DFT results

BaGeF (space group R-3m, No. 166) was studied in DFT (r2SCAN), where its interband ε2 (3 eV) equals 13 and its interband ε2 (5 eV) equals 3.8.
Al3Zn2Sr3 (space group Cmcm, No. 63) was studied in DFT (r2SCAN), where its interband ε2 (3 eV) equals 11 and its interband ε2 (5 eV) equals 3.7.
Sn2NiLa6 (space group Fm-3m, No. 225) was studied in DFT (r2SCAN), where its interband ε2 (0.5 eV) equals 83, its interband ε2 (0.75 eV) equals 51, its interband ε2 (1 eV) equals 30, its interband ε2 (1.25 eV) equals 27, its interband ε2 (1.5 eV) equals 23 and its interband ε2 (2 eV) equals 16.
PtV12Si3 (space group Pmmm, No. 47) was studied in DFT (r2SCAN), where its interband ε2 (3 eV) equals 20 and its interband ε2 (5 eV) equals 9.6.
Pd5ZrSi (space group P4/mmm, No. 123) was studied in DFT (r2SCAN), where its interband ε2 (3 eV) equals 16 and its interband ε2 (5 eV) equals 8.7.
Within DFT (r2SCAN), In2MgBa4 (space group R-3m, No. 166) is found to have an interband ε2 (3 eV) of 5.6 and an interband ε2 (5 eV) of 4.6.
Ba2Pd6GaSn (space group C2/m) was studied in DFT (r2SCAN), where its interband ε2 (0.5 eV) equals 39, its interband ε2 (0.75 eV) equals 30, its interband ε2 (1 eV) equals 21, its interband ε2 (1.25 eV) equals 19, its interband ε2 (1.5 eV) equals 18 and its interband ε2 (2 eV) equals 18.
Within DFT (r2SCAN), Sn4PdIr3Sr2 (space group P-4m2, No. 115) is found to have an interband ε2 (0.5 eV) of 86, an interband ε2 (0.75 eV) of 56, an interband ε2 (1 eV) of 37, an interband ε2 (1.25 eV) of 28, an interband ε2 (1.5 eV) of 19 and an interband ε2 (2 eV) of 11.
Within DFT (r2SCAN), InZr3N (space group P4/mbm, No. 127) is found to have an interband ε2 (3 eV) of 14 and an interband ε2 (5 eV) of 7.0.
Within DFT (r2SCAN), Ni3Sb (space group Pm-3m, No. 221) is found to have an interband ε2 (0.5 eV) of 22, an interband ε2 (0.75 eV) of 16, an interband ε2 (1 eV) of 30, an interband ε2 (1.25 eV) of 52, an interband ε2 (1.5 eV) of 42 and an interband ε2 (2 eV) of 18.
Nb3SrSe6 (space group P6_3/mcm, No. 193) was studied in r²SCAN+rVV10, where its interband ε2 (0.5 eV) equals 0.04, its interband ε2 (0.75 eV) equals 0.00, its interband ε2 (1 eV) equals 0.00, its interband ε2 (1.25 eV) equals 0.02, its interband ε2 (1.5 eV) equals 0.22 and its interband ε2 (2 eV) equals 5.8.
Within DFT (r2SCAN), Sr2NiPdN (space group P4/mmm) is found to have an interband ε2 (0.5 eV) of 22, an interband ε2 (0.75 eV) of 7.0, an interband ε2 (1 eV) of 9.8, an interband ε2 (1.25 eV) of 9.5, an interband ε2 (1.5 eV) of 11 and an interband ε2 (2 eV) of 14.
SnInCu2Se4 (space group I-42m, No. 121) was studied in r²SCAN+rVV10, where its interband ε2 (0.5 eV) equals 0.00, its interband ε2 (0.75 eV) equals 0.43, its interband ε2 (1 eV) equals 3.2, its interband ε2 (1.25 eV) equals 12, its interband ε2 (1.5 eV) equals 7.2 and its interband ε2 (2 eV) equals 3.8.
Within DFT (r2SCAN), Ta2WMo8 (space group C2/m) is found to have an interband ε2 (3 eV) of 23 and an interband ε2 (5 eV) of 21.
Within DFT (r2SCAN), Pd2SrGe2 (space group P4/nmm, No. 129) is found to have an interband ε2 (0.5 eV) of 38, an interband ε2 (0.75 eV) of 59, an interband ε2 (1 eV) of 45, an interband ε2 (1.25 eV) of 26, an interband ε2 (1.5 eV) of 18 and an interband ε2 (2 eV) of 9.4.
CaAu2Al3 (space group C2/m) was studied in DFT (r2SCAN), where its interband ε2 (0.5 eV) equals 69, its interband ε2 (0.75 eV) equals 43, its interband ε2 (1 eV) equals 32, its interband ε2 (1.25 eV) equals 25, its interband ε2 (1.5 eV) equals 19 and its interband ε2 (2 eV) equals 12.